DFT results

orthorhombic RbPdH (rubidium palladium hydride) [No. 63] by DFT-r2SCAN -> distance between the nearest palladium and hydrogen atoms 1.73 Å, distance between the nearest rubidium and hydrogen atoms 2.93 Å
cubic CoMnCr4S8 (cobalt manganese chromium sulfide) [No. 216] by DFT-r2SCAN -> distance between the nearest cobalt and sulfur atoms 2.30 Å, distance between the nearest manganese and sulfur atoms 2.36 Å, distance between the nearest chromium and sulfur atoms 2.41 Å
monoclinic C12H8CuI2N2O4 [No. 14] by r2SCAN+rVV10 -> distance between the nearest hydrogen and carbon atoms 1.08 Å, distance between the nearest carbon and oxygen atoms 1.25 Å, distance between the nearest nitrogen and carbon atoms 1.34 Å, shortest C–C bond length 1.38 Å, distance between the nearest nitrogen and copper atoms 1.96 Å, shortest I–I bond length 2.72 Å
K6ReP4 [P63mc] by r2SCAN+rVV10 -> distance between the nearest rhenium and phosphorus atoms 2.27 Å, distance between the nearest potassium and phosphorus atoms 3.24 Å